alpha-quartz SiO2, pair made of lithium at an interstitial site and magnesium on the silicon site, spin-1 center in the +1 charge state, symmetry close to C2 by DD-PBE0 on HSE06 geometries (remark: the ground state is unsure) → total lithium spin population 0.00 electrons, total magnesium spin population 0.00 electrons, total oxygen spin population 2.02 electrons, total silicon spin population -0.02 electrons